reaction HCOOH* → HCO* + OH* on Mo(110) precovered with 1.7 PhEt per nm², 1.75 nm² cell, PhEt: ethylbenzene by r2SCAN+rVV10//rev-vdW-DF2 (remark: the same calculation in rev-vdW-DF2 missed its lab check on clean surfaces' barriers; the search may have missed a lower arrangement of the layer; the clean surface's cell may differ in width) → change in apparent activation energy relative to the clean surface, both measured from the gas phase 0.11 eV
the reaction NH3* → NH2* + H* on Ru(0001) precovered with 1.9 (EtCp) per nm², 1.59 nm² cell by optB88-vdW//rev-vdW-DF2 (remark: the same calculation in rev-vdW-DF2 missed its lab check on clean surfaces' barriers; the clean surface's cell may differ in width) → change in apparent activation energy relative to the clean surface, both measured from the gas phase 0.23 eV